Task: estimate the HISS+SOC result for WPtCu (P4/nmm).
Answer: density of states within about 0.2 eV of the Fermi level 0.303 states/eV per atom

Q: What does AM05+SOC give for MgTaN2 (P4/mmm)?
A: The density of states within about 0.2 eV of the Fermi level is 0.178 states/eV per atom and the mean Fermi velocity is 9.331 10⁵ m/s.